Simulation summary

We ran PW91 on bromargyrite (AgBr) (biaxially strained by +0.5% in the (111) plane) and found that its elastic strain energy is 0.125 meV per atom and its ⟨σ_∥⟩ (tension positive) is 0.182 GPa.
We ran MACE-MPA-0 (machine-learned potential) on monoclinic ordered Ge₀.₇₅Sn₀.₂₅ (C2/m, No. 12) (applied [001]–[010] shear of +4.5%) and found that its elastic strain energy is 4.352 meV per atom and its shear component of the stress tensor is 1.167 GPa.